HCHO(ads) → CH2(ads) + O(ads) on Al-terminated θ-phase CuAl2(001) | rev-vdW-DF2 (remark: not checked against measurements) | reaction energy with each species adsorbed separately -1.66 eV
wurtzite AlN alloyed with Be and Si at 8.33% and 8.33% of the cation sites, respectively, fully relaxed, single Al40Be4Si4N48 SQS, single domain | PBEsol (remark: not checked against measurements) | e33 1.52 C m⁻² | e31 -0.60 C m⁻² | e15 -0.30 C m⁻² | effective e31 of a clamped film -1.07 C m⁻²
tungstenite (WS2) (P6_3/mmc, #194), Br incorporated on the S sublattice | r²SCAN+rVV10 | Bader charge on Br for defect charge state q = +1 -0.36 e | Bader charge on Br for defect charge state q = 0 -0.41 e
amorphous In-Ga-Zn oxide (In:Ga:Zn = 3:1:1), O atom (bonded to 2 In, 1 Ga and 1 Zn; 3.79 Å from the defect) at an O vacancy holding one H (charge +1; as H on metal; the missing O was bonded to 3 In; nearest metals In at 2.1 Å, In at 2.1 Å, In at 2.1 Å, Ga at 3.5 Å and In at 3.8 Å) | HSE06 on r²SCAN geometries (remark: such values missed their lab check; a learned potential made the glass) | ¹⁷O NMR quadrupolar coupling parameter C_Q -2.57 MHz
gas-phase reaction BiH2(OMe) → BiH + MeOH | transition-state theory on ωB97M(2)//PBE0-D3(BJ) (remark: not checked against measurements; the products need a change of spin) | lg(k∞/s⁻¹) at T = 200 °C -3.5 | lg(k∞/s⁻¹) at T = 300 °C -0.5 | lg(k∞/s⁻¹) at T = 400 °C 1.6
hydroxylated m-HfO2(-111) with 2.3 terminal and 2.3 bridging OH groups per nm², reaction O-Hf(NEtMe)3* + O3 → O-Hf(NEtMe)2(NMeCHMe-OOOH)* (oxidant's insertion; following O-H* + Hf(NEtMe)4 → O-Hf(NEtMe)3* + HNEtMe; the grafted Hf is bonded to two O of the surface), 1.31 nm² surface cell | RPBE//r²SCAN+rVV10 (remark: not checked against measurements; a barrierless path may exist; a higher saddle may lie on the way; a lower path may exist; a spin crossing wasn't calculated; one determinant describes ozone poorly) | energy barrier measured from an intermediate 0.85 eV | transition-state energy relative to the separated reactants -0.06 eV | energy barrier of the reverse step 1.41 eV
amorphous Al2O3 surface with an OH density of 7.2 nm⁻², MoCl5 adsorbed, supercell area 1.11 nm², p_gas = 10 Pa | transition-state theory on optB88-vdW//r²SCAN+rVV10 (remark: not checked against measurements; includes a rearrangement of the surface; one patch of a glass that a learned potential made; the reference surface relaxed to a lower form; the slab has a lower form) | log10 θ_eq of the intact molecule at 250 °C, neglecting reactions 0.0
Al + Pt system (two neutral atoms in free space), state: lowest found, energy reference: free atoms | scalar-relativistic CCSD(T) (remark: not checked against measurements; lacks spin-orbit coupling, which matters here) | energy relative to the separated atoms at R = 1.5 Å 8.109 eV | energy relative to the separated atoms at R = 1.6 Å 3.241 eV | energy relative to the separated atoms at R = 1.8 Å -1.881 eV | energy relative to the separated atoms at R = 2 Å -3.727 eV
bare TiN(100) surface, reaction hexyne → C6H10* (in which its C bonds to the surface's N; hexyne = 3-hexyne), 1.16 nm² supercell | optB88-vdW//r²SCAN+rVV10 (remark: r2SCAN+rVV10 missed its lab check on barriers) | activation barrier from the adsorbed state 0.91 eV | transition-state energy relative to the separated reactants -0.04 eV
inward diffusion of S at the Rh(111) surface, 1.8 S atoms/nm², from its most stable site up to 2.15 Å deep to that 2.15 to 4.3 Å deep | BEEF-vdW on rescaled rev-vdW-DF2 geometries (remark: not checked against measurements; a host atom moved far off its site; the saddle leads to a state with a displaced host atom) | overall activation energy (no ZPE) 2.55 eV
HCl/Si(100)-(2×1) with NH2 and H on opposite ends of each dimer and every NH2 on the same side of the row, coverage 0.85 × 10¹⁴ cm⁻², molecular state | r²SCAN+rVV10 (remark: not checked against measurements; at best metastable, as a reacted form is lower in r2SCAN+rVV10) | adsorption energy, negative when adsorption is favourable -0.25 eV
Si(nPr)(OMe)3 adsorbed on Si0.5Ge0.5(100)-(2×1), with one H on each dimer atom, coverage 0.41 × 10¹⁴ cm⁻², molecular state | rev-vdW-DF2//r²SCAN+rVV10 (remark: not checked against measurements; one random arrangement of the alloy) | adsorption energy, negative when adsorption is favourable -0.47 eV